harmonic transition-state theory on r2SCAN+rVV10//rev-vdW-DF2 run on the reaction CHC(O)O* → CC(O)O* + H* on Ir(100) (remark: the same calculation in rev-vdW-DF2 missed its lab check on barriers) finished: log10 k_f(200 °C) in s⁻¹ = 3.7, log10 k_f(300 °C) in s⁻¹ = 5.4, log10 k_f(400 °C) in s⁻¹ = 6.6, log10 of the backward rate constant in site⁻¹ s⁻¹ at 300 °C and unit coverages = 5.7
harmonic transition-state theory on optB88-vdW//rev-vdW-DF2 run on SiH₂I₂* → SiHI₂* + H* on Si/Ti-terminated Ti₅Si₃(0001) (remark: the same calculation in rev-vdW-DF2 missed its lab check on barriers; the program warned about an electronic state; an adsorbate has partly split; the barrier may be too low, as DFT didn't follow the whole path; it probably has a faster way to split) finished: log10 k_f(200 °C) in s⁻¹ = 8.8, log10 k_f(300 °C) in s⁻¹ = 9.5, log10 k_f(400 °C) in s⁻¹ = 10.0
harmonic transition-state theory on RPBE//rev-vdW-DF2 run on reaction AlH(N(CH3)3)* → AlH* + N(CH3)3* on Al/Cu-terminated η2-CuAl(001) (axes b < c < a) finished: log10 k_f(200 °C) in s⁻¹ = 7.3, log10 k_f(300 °C) in s⁻¹ = 8.4, log10 k_f(400 °C) in s⁻¹ = 9.1, log10 of the backward rate constant in site⁻¹ s⁻¹ at 300 °C and unit coverages = 9.0
harmonic transition-state theory on r2SCAN+rVV10//rev-vdW-DF2 run on reaction Ni(iPr-dad)2* → Ni(CH3CH(CH3)NCHCHNC(CH3)CH3)(iPr-dad)* + H* on Al/Ni-terminated NiAl(110) precovered with 7.3 CH3 per nm², 1.64 nm² cell, iPr-dad: 1,4-diisopropyl-1,4-diazabutadiene (remark: the same calculation in rev-vdW-DF2 missed its lab check on clean surfaces' barriers; the barrier may be too high, as the path starts above the reactants' lowest state; may be too fast, as any rise to the separated fragments isn't counted) finished: log10 k_f(200 °C) in s⁻¹ = 3.1, log10 k_f(300 °C) in s⁻¹ = 4.7, log10 k_f(400 °C) in s⁻¹ = 5.8, log10 of the reactive sticking coefficient at 300 °C, neglecting site blocking by the layer = -7.4
harmonic transition-state theory on r2SCAN+rVV10//rev-vdW-DF2 run on dissociation step Al(CH₃)(a) → Al(a) + CH₃(a) on rhodium (100) (remark: the same calculation in rev-vdW-DF2 missed its lab check on barriers) finished: log10 k_f(200 °C) in s⁻¹ = 5.8, log10 k_f(300 °C) in s⁻¹ = 6.9, log10 k_f(400 °C) in s⁻¹ = 7.6, log10 of the backward rate constant in site⁻¹ s⁻¹ at 300 °C and unit coverages = 9.4
harmonic transition-state theory on rev-vdW-DF2 run on bromine loss from adsorbed TiBr₂ (TiBr₂* → TiBr* + Br*) on the Si/Ti-terminated C54-TiSi₂(131) slab with bulk axes a < b < c (remark: this method missed its lab check on barriers; the saddle has no imaginary mode on a rigid slab) finished: log10 k_f(200 °C) in s⁻¹ = 2.6, log10 k_f(300 °C) in s⁻¹ = 4.3, log10 k_f(400 °C) in s⁻¹ = 5.6, log10 of the backward rate constant in site⁻¹ s⁻¹ at 300 °C and unit coverages = 10.6
harmonic transition-state theory on optB88-vdW//rev-vdW-DF2 run on reaction AlHI₂* → AlHI* + I* on Al-terminated D023-ZrAl₃(110) (remark: the same calculation in rev-vdW-DF2 missed its lab check on barriers) finished: log10 k_f(200 °C) in s⁻¹ = 10.7, log10 k_f(300 °C) in s⁻¹ = 11.0, log10 k_f(400 °C) in s⁻¹ = 11.2, log10 of the backward rate constant in site⁻¹ s⁻¹ at 300 °C and unit coverages = 11.8, base-10 logarithm of the reactive sticking coefficient at 300 °C = 0.0
harmonic transition-state theory on RPBE//rev-vdW-DF2 run on the reaction CH3OH* → CH3O* + H* on Ru(0001) precovered with 5.9 Cl per nm², 1.02 nm² cell finished: log10 k_f(200 °C) in s⁻¹ = 4.1, log10 k_f(300 °C) in s⁻¹ = 5.7, log10 k_f(400 °C) in s⁻¹ = 6.9, log10 of the backward rate constant in site⁻¹ s⁻¹ at 300 °C and unit coverages = 7.4
harmonic transition-state theory on rev-vdW-DF2 run on dissociation of adsorbed CH₂C into adsorbed CHC and H on the C-covered, Al-terminated Al₃Ti(110) surface (10.7 C nm⁻²), simulation cell of 1.4 nm² in the surface plane (remark: this method missed its lab check on clean surfaces' barriers; the surface itself rearranges; the layer rearranges into a lower form than its reference; the layer has a lower arrangement that the search missed; counts from the reactant's rearranged layer; may include a further rebuilding of the surface) finished: log10 k_f(200 °C) in s⁻¹ = 7.5, log10 k_f(300 °C) in s⁻¹ = 8.5, log10 k_f(400 °C) in s⁻¹ = 9.2
harmonic transition-state theory on RPBE//rev-vdW-DF2 run on reaction PtO(Cp)* → PtO* + (Cp)* on Pt(111) (remark: an adsorbate's ring lies on the surface, and has nearly left its metal) finished: log10 k_f(200 °C) in s⁻¹ = 5.8, log10 k_f(300 °C) in s⁻¹ = 7.2, log10 k_f(400 °C) in s⁻¹ = 8.1
harmonic transition-state theory on r2SCAN+rVV10//rev-vdW-DF2 run on HCOOH* → COOH* + H* on Mo(321) already carrying 1.2 × 10¹⁴ C₆H₆/cm², simulation cell of 1.67 nm² in the surface plane (remark: the same calculation in rev-vdW-DF2 missed its lab check on clean surfaces' barriers) finished: log10 k_f(200 °C) in s⁻¹ = 10.8, log10 k_f(300 °C) in s⁻¹ = 11.2, log10 k_f(400 °C) in s⁻¹ = 11.4, log10 of the backward rate constant in site⁻¹ s⁻¹ at 300 °C and unit coverages = 4.1
harmonic transition-state theory on rev-vdW-DF2 run on reaction Ti(CH3)Cl3* → TiCl3* + CH3* on Al-terminated γ-TiAl(110) precovered with 8.8 H per nm², simulation cell of 1.37 nm² in the surface plane (remark: this method missed its lab check on clean surfaces' barriers; may be too fast, as any rise to the separated fragments isn't counted) finished: log10 k_f(200 °C) in s⁻¹ = 5.1, log10 k_f(300 °C) in s⁻¹ = 6.6, log10 k_f(400 °C) in s⁻¹ = 7.7, log10 of the reactive sticking coefficient at 300 °C, neglecting site blocking by the layer = 0.0
harmonic transition-state theory on RPBE//rev-vdW-DF2 run on splitting of an adsorbed Si₂Cl₆ molecule into 2 SiCl₃ adspecies on Co/Si-terminated CoSi₂(110) (remark: DFT didn't follow the whole path; the reactant is unbound in this method, so this means little) finished: log10 k_f(200 °C) in s⁻¹ = 5.0, log10 k_f(300 °C) in s⁻¹ = 6.2, log10 k_f(400 °C) in s⁻¹ = 7.1
harmonic transition-state theory on RPBE//rev-vdW-DF2 run on step cyclo[C(CH₂CH₃)(SiI)CHCHCHCH]* → (C5H4Et)* + SiI* on Ni/Si-terminated NiSi(010) (axes b < a < c) finished: log10 k_f(200 °C) in s⁻¹ = 5.1, log10 k_f(300 °C) in s⁻¹ = 6.8, log10 k_f(400 °C) in s⁻¹ = 8.0, log10 of the backward rate constant in site⁻¹ s⁻¹ at 300 °C and unit coverages = 1.3
harmonic transition-state theory on rev-vdW-DF2 run on RuCl₄* → RuCl₃* + Cl* on a RuSi(110) slab (CsCl type, Ru/Si-terminated) with a preadsorbed H coverage of 12.3 nm⁻², simulation cell of 0.97 nm² in the surface plane (remark: this method missed its lab check on clean surfaces' barriers; the surface itself rearranges; the layer rearranges into a higher form than its reference, and a lower one may exist; the saddle has no imaginary mode on a rigid slab; may be too fast, as any rise to the separated fragments isn't counted) finished: log10 k_f(200 °C) in s⁻¹ = 11.8, log10 k_f(300 °C) in s⁻¹ = 12.0, log10 k_f(400 °C) in s⁻¹ = 12.1
harmonic transition-state theory on RPBE//rev-vdW-DF2 run on surface reaction SiH₃Cl* → SiH₃* + Cl* on silicon-terminated tetragonal WSi₂(112) precovered with 9.6 CO/nm², simulation cell of 1.24 nm² in the surface plane (remark: the surface itself rearranges; the layer rearranges into a lower form than its reference; an adsorbed state may be short-lived; the layer has a lower arrangement that the search missed; counts from the reactant's rearranged layer; the top may be too high, as its layer is in a higher form than the reactant's; the search may have missed a lower arrangement of the layer; may include a further rebuilding of the surface; the layer is metastable; the reactant is unbound in this method, so this means little) finished: log10 k_f(200 °C) in s⁻¹ = -10.0, log10 k_f(300 °C) in s⁻¹ = -6.2, log10 k_f(400 °C) in s⁻¹ = -3.6
harmonic transition-state theory on optB88-vdW//rev-vdW-DF2 run on reaction SiFI₃* → SiI₃* + F* on Si-terminated ZrSi₂(021) (axes c < a < b) (remark: the same calculation in rev-vdW-DF2 missed its lab check on barriers; the path may rise further; only an estimate, as no saddle converged; further bonds break past the saddle) finished: log10 k_f(200 °C) in s⁻¹ = 12.0, log10 k_f(300 °C) in s⁻¹ = 12.0, log10 k_f(400 °C) in s⁻¹ = 12.0, log10 of the backward rate constant in site⁻¹ s⁻¹ at 300 °C and unit coverages = 3.5, base-10 logarithm of the reactive sticking coefficient at 300 °C = 0.0
harmonic transition-state theory on RPBE//rev-vdW-DF2 run on the reaction Ru(CH3NC(CH3)NCH2)(Me-amd)(CO)2* → Ru(Me-amd)(CO)2* + CH3NC(CH3)NCH2* on Al/Ru-terminated RuAl(110), Me-amd: N,N'-dimethylacetamidinate (remark: the barrier may be far too high, as the path may not begin at the reactant's lowest pose) finished: log10 k_f(200 °C) in s⁻¹ = 3.4, log10 k_f(300 °C) in s⁻¹ = 5.1, log10 k_f(400 °C) in s⁻¹ = 6.3, log10 of the backward rate constant in site⁻¹ s⁻¹ at 300 °C and unit coverages = -1.8
harmonic transition-state theory on optB88-vdW//rev-vdW-DF2 run on dissociation of adsorbed SiH₄ into adsorbed SiH₃ and H on the Br-covered, Si-terminated Mo₃Si(110) surface (7.4 Br nm⁻²), simulation cell of 1.35 nm² in the surface plane (remark: the same calculation in rev-vdW-DF2 missed its lab check on clean surfaces' barriers) finished: log10 k_f(200 °C) in s⁻¹ = 1.9, log10 k_f(300 °C) in s⁻¹ = 3.4, log10 k_f(400 °C) in s⁻¹ = 4.5, log10 of the reactive sticking coefficient at 300 °C, neglecting site blocking by the layer = -8.2
harmonic transition-state theory on optB88-vdW//rev-vdW-DF2 run on the reaction Ti(N(CH3)2)3(Cp)* + H* → Ti(N(CH3)2)2(Cp)* + HN(CH3)2* on N/Ti-terminated TiN(100) (remark: the same calculation in rev-vdW-DF2 missed its lab check on barriers) finished: log10 k_fwd (s⁻¹ per site, unit coverages) at 200 °C = -3.9, log10 k_fwd (s⁻¹ per site, unit coverages) at 300 °C = -0.9, log10 k_fwd (s⁻¹ per site, unit coverages) at 400 °C = 1.2, log10 of the backward rate constant in site⁻¹ s⁻¹ at 300 °C and unit coverages = -16.5
harmonic transition-state theory on RPBE//rev-vdW-DF2 run on Al(CH₃)₂F* → Al(CH₃)F* + CH₃* on Al/Co-terminated CoAl(110) finished: log10 k_f(200 °C) in s⁻¹ = 8.4, log10 k_f(300 °C) in s⁻¹ = 9.1, log10 k_f(400 °C) in s⁻¹ = 9.5, log10 of the backward rate constant in site⁻¹ s⁻¹ at 300 °C and unit coverages = 3.9, base-10 logarithm of the reactive sticking coefficient at 300 °C = -4.7
harmonic transition-state theory on optB88-vdW//rev-vdW-DF2 run on the reaction C2* → 2 C* on Mo/Si-terminated tetragonal MoSi2(110) (remark: the same calculation in rev-vdW-DF2 missed its lab check on barriers; a much lower path may exist) finished: log10 k_f(200 °C) in s⁻¹ = -9.3, log10 k_f(300 °C) in s⁻¹ = -5.3, log10 k_f(400 °C) in s⁻¹ = -2.5, log10 of the backward rate constant in site⁻¹ s⁻¹ at 300 °C and unit coverages = -9.1
harmonic transition-state theory on optB88-vdW//rev-vdW-DF2 run on the reaction Hf(NH2)Cl4* → Hf(HCl)(NH)Cl3* on Hf/N-terminated HfN(100) (remark: the same calculation in rev-vdW-DF2 missed its lab check on barriers; no saddle was found on the path) finished: log10 k_f(200 °C) in s⁻¹ = -3.8, log10 k_f(300 °C) in s⁻¹ = -0.5, log10 k_f(400 °C) in s⁻¹ = 1.8
harmonic transition-state theory on r2SCAN+rVV10//rev-vdW-DF2 run on elementary step *SiBr₃Cl → *SiBr₃ + *Cl over Sc/Si-terminated ScSi(010) (lattice parameters ordered c < a < b) (remark: the same calculation in rev-vdW-DF2 missed its lab check on barriers; the path may rise further; it probably has a faster way to split; only an estimate, as no saddle converged; further bonds break past the saddle) finished: log10 k_f(200 °C) in s⁻¹ = 12.2, log10 k_f(300 °C) in s⁻¹ = 12.2, log10 k_f(400 °C) in s⁻¹ = 12.2, log10 of the backward rate constant in site⁻¹ s⁻¹ at 300 °C and unit coverages = -0.4, base-10 logarithm of the reactive sticking coefficient at 300 °C = 0.0
harmonic transition-state theory on RPBE//rev-vdW-DF2 run on reaction Al(Cp)* → Al* + (Cp)* on Al-terminated Ni2Al3(10-11) finished: log10 k_f(200 °C) in s⁻¹ = 5.4, log10 k_f(300 °C) in s⁻¹ = 6.5, log10 k_f(400 °C) in s⁻¹ = 7.3, log10 of the backward rate constant in site⁻¹ s⁻¹ at 300 °C and unit coverages = 5.7, base-10 logarithm of the reactive sticking coefficient at 300 °C = 0.0